{"formula": "a-InGaZnO4", "case": "O atom (bonded to 1 In, 2 Ga and 1 Zn; 3.98 Å from the defect) at interstitial H (charge -1; as a hydroxyl; nearest metals Ga at 2.4 Å, In at 2.6 Å, Ga at 2.7 Å, Zn at 2.8 Å and In at 3.3 Å)", "xc": "LAK on r2SCAN geometries", "remark": "such values missed their lab check; a learned potential made the glass; it may ionize in a larger cell; metals trap two of the electrons, and in HSE06 such forms are almost never as stable as charge +1", "C_Q(¹⁷O) [MHz]": -4.18}
{"formula": "a-Ga2O3", "case": "O atom (bonded to 3 Ga at 1.84 to 1.88 Å), undefected host, quenched structure no. 1", "xc": "r2SCAN", "remark": "such values missed their lab check; a learned potential made the glass", "C_Q(¹⁷O) [MHz]": 6.23, "electric field gradient asymmetry parameter": 0.48}
{"formula": "a-InGaZnO (In:Ga:Zn = 2:1:1)", "case": "O atom (bonded to 1 In and 2 Ga at 1.83 to 2.27 Å), undefected host, quenched structure no. 5", "xc": "LAK on r2SCAN geometries", "remark": "such values missed their lab check; a learned potential made the glass", "C_Q(¹⁷O) [MHz]": 3.83}
{"formula": "gallium zinc oxide (amorphous, 1 Ga per 2 Zn)", "case": "O atom (bonded to 1 Ga and 2 Zn; to 1 Ga and 3 Zn without the defect; 2.82 Å from the defect) at interstitial H (charge -1; as H on metal; nearest metals Ga at 1.5 Å, Zn at 2.2 Å, Zn at 2.3 Å, Zn at 2.9 Å and Zn at 3.4 Å)", "xc": "r2SCAN", "remark": "such values missed their lab check; a learned potential made the glass; usually not the lowest form at this charge", "C_Q(¹⁷O) [MHz]": 4.56, "electric field gradient asymmetry parameter": 0.17}
{"formula": "gallium zinc oxide (amorphous, 2 Ga per 1 Zn)", "case": "O atom (bonded to 2 Ga and 1 Zn at 1.80 to 1.93 Å), undefected host, quenched structure no. 2", "xc": "HSE06 on r2SCAN geometries", "remark": "such values missed their lab check; a learned potential made the glass", "C_Q(¹⁷O) [MHz]": 5.61}
{"formula": "amorphous In-Ga-Zn oxide (In:Ga:Zn = 1:1:4)", "case": "O atom (bonded to 1 In and 3 Zn; 2.61 Å from the defect) at interstitial H (charge -1; as a hydroxyl; nearest metals Zn at 2.2 Å, Zn at 2.4 Å, Zn at 2.4 Å, Ga at 2.6 Å and In at 2.9 Å)", "xc": "r2SCAN", "remark": "such values missed their lab check; a learned potential made the glass; it may ionize in a larger cell; metals trap two of the electrons, and in HSE06 such forms are almost never as stable as charge +1", "C_Q(¹⁷O) [MHz]": -1.60, "electric field gradient asymmetry parameter": 0.81}
{"formula": "a-InGaZnO (In:Ga:Zn = 1:3:6)", "case": "O atom (bonded to 4 Zn; 3.02 Å from the defect) at interstitial H (charge -1; as a hydroxyl; nearest metals Zn at 2.5 Å, Zn at 2.6 Å, In at 2.7 Å, Ga at 3.0 Å and Zn at 3.0 Å)", "xc": "HSE06 on r2SCAN geometries", "remark": "such values missed their lab check; a learned potential made the glass; it may ionize in a larger cell; metals trap two of the electrons, and in HSE06 such forms are almost never as stable as charge +1; includes a lasting rearrangement of the glass", "C_Q(¹⁷O) [MHz]": -3.25}
{"formula": "a-InGaZnO (In:Ga:Zn = 2:3:1)", "case": "O atom (bonded to 2 In and 2 Zn at 1.97 to 2.09 Å), undefected host, quenched structure no. 1", "xc": "LAK on r2SCAN geometries", "remark": "such values missed their lab check; a learned potential made the glass", "C_Q(¹⁷O) [MHz]": 2.44}
{"formula": "a-InGaZnO (In:Ga:Zn = 2:1:3)", "case": "O atom (bonded to 2 In and 1 Ga; 3.75 Å from the defect) at interstitial H (charge +1; as a hydroxyl; nearest metals Zn at 2.5 Å, Zn at 2.5 Å, In at 2.7 Å, Zn at 2.7 Å and In at 3.0 Å)", "xc": "r2SCAN", "remark": "such values missed their lab check; a learned potential made the glass", "C_Q(¹⁷O) [MHz]": 4.20, "electric field gradient asymmetry parameter": 0.53}
{"formula": "a-InGaZnO (In:Ga:Zn = 1:1:2)", "case": "O atom (bonded to 2 In and 1 Ga; 3.56 Å from the defect) at an O vacancy (charge +2; the missing O was bonded to 2 In and 2 Zn; nearest metals Zn at 2.0 Å, In at 2.4 Å, In at 2.4 Å, Zn at 3.0 Å and Ga at 3.4 Å)", "xc": "LAK on r2SCAN geometries", "remark": "such values missed their lab check; a learned potential made the glass; includes a lasting rearrangement of the glass", "C_Q(¹⁷O) [MHz]": -3.52}
{"formula": "amorphous In-Ga-Zn oxide (In:Ga:Zn = 3:1:1)", "case": "O atom (bonded to 1 In and 2 Zn; 3.49 Å from the defect) at an O vacancy (charge 0; the missing O was bonded to 4 In; nearest metals In at 1.9 Å, In at 2.0 Å, In at 2.6 Å, In at 2.6 Å and In at 3.6 Å)", "xc": "r2SCAN", "remark": "such values missed their lab check; a learned potential made the glass", "C_Q(¹⁷O) [MHz]": 2.46, "electric field gradient asymmetry parameter": 0.04}
{"formula": "indium zinc oxide (amorphous, 5 In per 1 Zn)", "case": "O atom (bonded to 4 In and 1 Zn at 2.21 to 2.38 Å), undefected host, quenched structure no. 1", "xc": "HSE06 on r2SCAN geometries", "remark": "such values missed their lab check; a learned potential made the glass", "C_Q(¹⁷O) [MHz]": 1.44}
{"formula": "a-InGaZnO (In:Ga:Zn = 2:2:1)", "case": "O atom (bonded to 1 In and 2 Ga at 1.81 to 2.07 Å), undefected host, quenched structure no. 1", "xc": "r2SCAN with semicore states", "remark": "such values missed their lab check; a learned potential made the glass", "C_Q(¹⁷O) [MHz]": 5.69}
{"formula": "indium zinc oxide (amorphous, 1 In per 1 Zn)", "case": "O atom (bonded to 1 In and 3 Zn at 1.91 to 2.23 Å), undefected host, quenched structure no. 4", "xc": "HSE06 on r2SCAN geometries", "remark": "such values missed their lab check; a learned potential made the glass", "C_Q(¹⁷O) [MHz]": 3.05}
{"formula": "gallium zinc oxide (amorphous, 1 Ga per 1 Zn)", "case": "O atom (bonded to 2 Ga and 2 Zn; to 2 Ga and 1 Zn without the defect; 2.44 Å from the defect) at an O vacancy holding two H (charge 0; as two H on metals; the missing O was bonded to 2 Ga and 1 Zn; nearest metals Ga at 1.8 Å, Zn at 1.9 Å, Ga at 2.2 Å, Zn at 3.2 Å and Ga at 3.2 Å)", "xc": "LAK on r2SCAN geometries", "remark": "such values missed their lab check; a learned potential made the glass", "C_Q(¹⁷O) [MHz]": 2.09}
{"formula": "a-InGaZnO (In:Ga:Zn = 10:1:1)", "case": "O atom (bonded to 4 In; 2.99 Å from the defect) (the higher in coupling of 2 such) at interstitial H (charge -1; as H on metal; nearest metals In at 1.8 Å, In at 2.1 Å, Ga at 2.9 Å, In at 3.6 Å and In at 3.7 Å)", "xc": "r2SCAN", "remark": "such values missed their lab check; a learned potential made the glass; usually not the lowest form at this charge", "C_Q(¹⁷O) [MHz]": 1.67, "electric field gradient asymmetry parameter": 0.58}
{"formula": "a-InGaZnO (In:Ga:Zn = 1:4:1)", "case": "O atom (of a hydroxyl; neighbours Ga at 1.87 Å (which has 4 O), Ga at 2.11 Å (6 O), Ga at 2.22 Å (5 O); H at 1.008 Å; 1.01 Å from the defect) at an O vacancy holding two H (charge +2; as one H on metal and a hydroxyl; the missing O was bonded to 1 In and 2 Ga; nearest metals Ga at 1.6 Å, Ga at 2.0 Å, In at 2.6 Å, Ga at 3.2 Å and Ga at 3.3 Å)", "xc": "HSE06 on r2SCAN geometries", "remark": "such values missed their lab check; a learned potential made the glass; the sign means little, as η is near 1", "C_Q(¹⁷O) [MHz]": 4.29, "electric field gradient asymmetry parameter": 0.84}
{"formula": "a-InGaZnO (In:Ga:Zn = 4:1:1)", "case": "O atom (bonded to 4 In at 2.06 to 2.47 Å), undefected host, quenched structure no. 1", "xc": "r2SCAN with semicore states", "remark": "such values missed their lab check; a learned potential made the glass", "C_Q(¹⁷O) [MHz]": 3.55}
{"formula": "a-InGaZnO (In:Ga:Zn = 1:2:1)", "case": "O atom (bonded to 3 Ga at 1.86 to 2.03 Å), undefected host, quenched structure no. 3", "xc": "HSE06 on r2SCAN geometries", "remark": "such values missed their lab check; a learned potential made the glass", "C_Q(¹⁷O) [MHz]": 5.92}
{"formula": "amorphous In-Zn oxide (In:Zn = 1:3)", "case": "O atom (bonded to 1 In and 3 Zn at 1.99 to 2.19 Å), defect-free, quenched sample 4", "xc": "HSE06 on r2SCAN geometries", "remark": "such values missed their lab check; a learned potential made the glass", "C_Q(¹⁷O) [MHz]": 4.42}
{"formula": "amorphous In-Ga-Zn oxide (In:Ga:Zn = 3:2:1)", "case": "O atom (bonded to 2 In and 1 Ga; 3.08 Å from the defect) at an O vacancy holding two H (charge +2; as one H on metal and a hydroxyl; the missing O was bonded to 2 In, 1 Ga and 1 Zn; nearest metals Ga at 1.9 Å, Zn at 2.4 Å, In at 2.7 Å, In at 3.0 Å and In at 3.7 Å)", "xc": "LAK on r2SCAN geometries", "remark": "such values missed their lab check; a learned potential made the glass", "C_Q(¹⁷O) [MHz]": 5.05}
{"formula": "a-In2O3", "case": "O atom (bonded to 3 In; 3.97 Å from the defect) at interstitial H (charge -1; as H on metal; nearest metals In at 1.8 Å, In at 2.0 Å, In at 3.1 Å, In at 3.4 Å and In at 3.4 Å)", "xc": "r2SCAN", "remark": "such values missed their lab check; a learned potential made the glass; usually not the lowest form at this charge; includes a lasting rearrangement of the glass", "C_Q(¹⁷O) [MHz]": 2.56, "electric field gradient asymmetry parameter": 0.34}
{"formula": "a-InGaZnO (In:Ga:Zn = 2:1:2)", "case": "O atom (bonded to 1 In, 1 Ga and 1 Zn; 3.07 Å from the defect) at an O vacancy (charge 0; the missing O was bonded to 2 In and 2 Zn; nearest metals Zn at 1.6 Å, Zn at 1.7 Å, In at 1.9 Å, In at 2.6 Å and Ga at 3.4 Å)", "xc": "HSE06 on r2SCAN geometries", "remark": "such values missed their lab check; a learned potential made the glass", "C_Q(¹⁷O) [MHz]": 5.29}
{"formula": "indium zinc oxide (amorphous, 2 In per 1 Zn)", "case": "O atom (bonded to 3 In and 1 Zn; 3.61 Å from the defect) at interstitial H (charge -1; as H on metal; nearest metals Zn at 1.6 Å, In at 2.1 Å, In at 3.1 Å, In at 3.6 Å and Zn at 3.6 Å)", "xc": "r2SCAN", "remark": "such values missed their lab check; a learned potential made the glass; usually not the lowest form at this charge", "C_Q(¹⁷O) [MHz]": 3.50, "electric field gradient asymmetry parameter": 0.55}
{"formula": "indium zinc oxide (amorphous, 1 In per 2 Zn)", "case": "O atom (bonded to 3 In and 1 Zn at 1.98 to 2.15 Å), undefected host, quenched structure no. 1", "xc": "r2SCAN with semicore states", "remark": "such values missed their lab check; a learned potential made the glass", "C_Q(¹⁷O) [MHz]": 1.67}
{"formula": "a-InGaZnO (In:Ga:Zn = 5:1:6)", "case": "O atom (bonded to 2 In, 1 Ga and 1 Zn; 3.20 Å from the defect) at interstitial H (charge -1; as a hydroxyl; nearest metals Zn at 2.3 Å, Zn at 2.4 Å, In at 2.7 Å, In at 2.7 Å and In at 3.1 Å)", "xc": "LAK on r2SCAN geometries", "remark": "such values missed their lab check; a learned potential made the glass; metals trap two of the electrons, and in HSE06 such forms are almost never as stable as charge +1; includes a lasting rearrangement of the glass; the sign means little, as η is near 1", "C_Q(¹⁷O) [MHz]": -2.61}